Calculated properties

| Crystal | Symmetry | System | Method | Remark | Result |
|---|---|---|---|---|---|
| Cu | Fm-3m | S on Cu's site at the top of the slip by 1/2[1-10] on (110) | RPBE on r2SCAN geometries | not checked against measurements | segregation energy at the site closest to the fault plane (negative = bound) -0.702 eV |
| W$_{2}$N (ditungsten nitride) | I4$_{1}$/amd | randomly placed W vacancies, concentration 9% on the tungsten sublattice, 6.2 per 100 sites overall | PBEsol | - | typical d$_{NN}$(N–N) 2.81 Å; typical interatomic distance from nitrogen to the closest tungsten atom 2.07 Å; typical d$_{NN}$(W–W) 2.70 Å |
| interstitial F in amorphous In-Ga-Zn oxide (In:Ga:Zn = 1:2:1) | - | at a site where it rests at charge -1 as a fluoride ion, with F bonded to Ga at 2.11 Å, Zn at 2.12 Å, Ga at 2.34 Å, In at 2.49 Å, Fermi level at the conduction band minimum, against ½F2 | HSE06 | a learned potential made the glass; not checked against measurements; one site in one model | formation energy at charge -1 -2.97 eV |
| P2O5-SiO2 glass with an atomic ratio Si:P of 8:1 (model composition Si$_{32}$P$_{4}$O$_{74}$) | - | reaction P-O + NH3 → P-NH2 + H-O of one molecule with one P-O bond, post-reaction structure for one representative 1.55 Å bond, target P linked to 4 O, leaving-group O linked to 1 P and 1 Si at 147° to that bond | r2SCAN+rVV10 | the glass is a bond-switching model | P–O distance (attacked atom to leaving atom) 2.84 Å; P···N separation of the attacked centre and the guest molecule's N 1.61 Å; r(N_mol···H_transferred) 3.08 Å; distance between the leaving-group oxygen and the transferring hydrogen 0.97 Å |
| clean GaN(10-10) | - | reaction Al(CH3)3(g) → Al(CH3)2* + CH3* (dissociative adsorption; Al(CH3)2 goes to the N atom and CH3 to the Ga atom) at two top atoms that surface each other across a trough (bare Ga and bare N), 1.32 nm² cell | transition-state theory on r2SCAN+rVV10 | this method missed its lab check on barriers | log10[k(700 °C)/s⁻¹], starting from the adsorbed state 11.6; log10[k(900 °C)/s⁻¹], starting from the adsorbed state 11.7; log10[k(1100 °C)/s⁻¹], starting from the adsorbed state 11.7 |
| amorphous In$_{2}$O$_{3}$ | - | In atom (bonded to 5 O at 2.04 to 2.36 Å), no defects, quench #1 | HSE06 on r2SCAN geometries | such values missed their lab check, which had only other elements; a learned potential made the glass | indium-115 quadrupolar coupling C_Q -299 MHz |
| InAl7N8 | Cm | Ta on In's site, an ordered alloy, with chemical potentials relative to the elements of -3.05 eV for Ta and 0 eV for In | r2SCAN with HSE06 band edges | not checked against measurements | formation energy (charge +2, Fermi level at VBM) -3.55 eV; formation energy (charge +1, Fermi level at VBM) -0.08 eV; formation energy (charge 0, Fermi level at VBM) 4.11 eV; formation energy (charge -1, Fermi level at VBM) 8.73 eV; formation energy (charge -2, Fermi level at VBM) 14.04 eV; formation energy for E$_{F}$ in the middle of the band gap 0.98 eV |
| bare Ru(0001) surface | - | reaction AlMe2(OiPr) → AlMe(OiPr)* + Me* (AlMe2(OiPr) = isopropoxodimethylaluminium) at a full inhibitor layer of butanethiol (bound by BuSH → C4H9S* + ½ H2; 5.7 per nm²), less one molecule per cell,, 1.57 nm² surface unit cell | r2SCAN+rVV10 | - | transition-state Al–C distance (reacting atoms) 2.62 Å; transition-state Al–Ru distance (reacting atoms) 2.44 Å; transition-state C–Ru distance (reacting atoms) 2.17 Å |